Simulation summary

Compound	System	Theory	Remark	log₁₀ of the Mo(110)-to-fluorinated Si<sub>3</sub>N<sub>4</sub> uptake rate ratio at 150 °C	log₁₀ of the Mo(110)-to-fluorinated Si<sub>3</sub>N<sub>4</sub> uptake rate ratio at 250 °C	log₁₀ of the Mo(110)-to-fluorinated Si<sub>3</sub>N<sub>4</sub> uptake rate ratio at 350 °C
bare Mo(110) vs. amorphous Si<sub>3</sub>N<sub>4</sub> with 4.3 F and 4.3 NH per nm²	initial uptake of bis(ethylbenzene)molybdenum with no inhibitor, precursor supplied at 10 Pa	transition-state theory on optB88-vdW//r²SCAN+rVV10 (no better than guessing on published processes)	r2SCAN+rVV10 missed its lab check on sticking probabilities; first steps on ideal surfaces, not a film's selectivity; one patch of a glass that a learned potential made; the slab has a lower form; this approach missed its lab check on selectivity; uptake on Mo(110) may be too high; uptake on fluorinated Si3N4 is rough	18.1	15.9	14.5